DFT results

BiAsSe2Te, isolated sheet | DFT (LDA) (remark: doubtful) | CBM depth below vacuum: 5.11 eV
ZrSnS4, sheet, +0.5% biaxial strain in its plane | DFT-PBE | CBM depth below vacuum: 6.31 eV